zinc-blende ZnSe in F-43m; DFT-HSE06; theoretical least direct gap: 2.33 eV; density: 5.17 g/cm³; vs measured: band gap = 2.71 eV (298 K), density = 5.26 g/cm³ (cubic)
B4 Mn2 Mo1 (112) in Immm, #71; RPBE (remark: on (112), nearest to B and Mo); barrier to splitting gaseous H2 in RPBE: 0.11 eV; barrier to splitting adsorbed H2 in RPBE: 0.28 eV; transition-state energy for splitting H2 in RPBE: 0.11 eV; energy of H2's fragments side by side in RPBE: -0.14 eV
CsSnS3 in P-1; r2SCAN+rVV10; magnetic moment: 0.00 μB per atom
Cu1 In1 Mg1 Te3 in I-42d, #122; r2SCAN+rVV10; shear modulus: 18 GPa; Young's modulus: 47 GPa
Ba1 Mg7 O12 Zn4 in P3m1, #156; r2SCANh; volume: 10.4 Å³ per atom
CsCl-type CeHg (310); DFT-r2SCAN; work function: 3.06 eV
Ca16 Ge15 O48 Ti1 (101) in P-1, #2; DFT-r2SCAN; surface energy: 1.36 J/m²
La5Au2 in C2/c, (201) surface; DFT-r2SCAN (remark: perhaps lowered by a distortion); surface energy: 0.88 J/m²